At the mBEEF level, a neutral Fr vacancy in FrRb2Au3 [P4/mmm] (24-atom cell, from the pure elements) (remark: doubtful: it includes the strain energy of another functional's geometry) shows a formation enthalpy of 2.86 eV.
At the PET-OMAD-S (machine-learned potential) level, the neutral carbon interstitial (Cᵢ) in Ca₂PtAl₃ [R3̄m] (24-atom cell, from the pure elements) shows a formation enthalpy of 2.26 eV.
At the HSE06 level, neutral antisite aluminum on the cobalt sublattice (Al_Co) (site 3 of 3) in TaMoCo₅Al [Amm2] (32-atom cell, from the pure elements) (remark: doubtful: it includes the strain energy of another functional's geometry) shows a formation enthalpy of -0.88 eV.
According to r2SCAN+rVV10, a neutral missing aluminum atom (v_Al) (next to 10 Al) in LaPdAl₁₁ [P1̄] (26-atom cell, from the pure elements) has a formation enthalpy of 0.35 eV.
At the MACE-MPA-0+D3(BJ) (machine-learned potential) level, a neutral Ga vacancy (next to 4 N) in GaAl3N3P [Cm] (32-atom cell, from the pure elements) shows a formation enthalpy of 4.44 eV.
At the r2SCAN+SOC level, a neutral Hf vacancy in HfZr3N2 [P-3m1] (36-atom cell, from the pure elements) (remark: doubtful: it includes the strain energy of another functional's geometry) shows a formation enthalpy of 3.69 eV.
At the MACE-MPA-0 (machine-learned potential) level, a neutral missing tellurium atom (v_Te) (next to 4 Cd) in ordered Cd₀.₈Hg₀.₂Se₀.₂Te₀.₈ [Cm] (30-atom cell, from the pure elements) shows a formation enthalpy of 2.50 eV.
At the r2SCAN level, neutral antisite molybdenum on the tungsten sublattice (Mo_W) (site 1 of 2) in NbW₂MoTe₈ [P3m1] (36-atom cell, from the pure elements) (remark: doubtful: it includes the strain energy of another functional's geometry) shows a formation enthalpy of -0.67 eV.
According to HSE06, a neutral missing indium atom (v_In) (site 2 of 3) in In₆NPAs₄ [C2] (36-atom cell, from the pure elements) (remark: doubtful: it includes the strain energy of another functional's geometry) has a formation enthalpy of 4.30 eV.
According to PBEsol, a neutral missing palladium atom (v_Pd) in Pd₃Tl₂Se₂ [R3̄m] (28-atom cell, from the pure elements) has a formation enthalpy of 0.71 eV.
According to HSE06, a neutral missing phosphorus atom (v_P) (3-fold site) in Ca₂Ni₃P₄ [P4̄m2] (36-atom cell, from the pure elements) (remark: doubtful: it includes the strain energy of another functional's geometry) has a formation enthalpy of 1.77 eV.
According to r2SCAN, neutral antisite indium on the platinum sublattice (In_Pt) in SrMg₂PtIn [I4mm] (25-atom cell, from the pure elements) has a formation enthalpy of 1.35 eV.
At the r2SCAN level, a neutral missing antimony atom (v_Sb) in Sc₁₀In₃Sb₃ [P6̄2m] (32-atom cell, from the pure elements) shows a formation enthalpy of 4.13 eV.
According to r2SCAN+SOC, a neutral Te vacancy (8-fold site) in Y7Au2Te2 [Imm2] (33-atom cell, from the pure elements) has a formation enthalpy of 4.44 eV.
According to r2SCAN, neutral antisite copper on the phosphorus sublattice (Cu_P) in Cu₇P [Fm3̄m] (32-atom cell, P-rich) has a formation enthalpy of -0.45 eV.
According to PBEsol, a neutral missing selenium atom (v_Se) (next to 4 Zn) in ordered Cd₀.₂₅Zn₀.₇₅S₀.₅Se₀.₅ [Pm] (32-atom cell, from the pure elements) has a formation enthalpy of 3.49 eV.